Simulation summary

Formula	Space group	Functional	KHCl2–NaHCl2 mixing energy (R-3m endmembers as reference) [meV per atom]
NaK2H3Cl6	C2/m	r2SCAN meta-GGA	3.259